* α-cristobalite SiO2(101) with 4.9 single silanols per nm², band of the O-H stretch of OH bonded to Si (one mode per cell) at the reacting site after the step O-H* + SiMe3(OEt) → O-SiMe2(OEt)* + CH4, 1.6 nm² cell: rev-vdW-DF2 (remark: not checked against measurements; the product may have lower forms) IR band intensity per simulation cell (electric field along the surface normal) 1.6 km/mol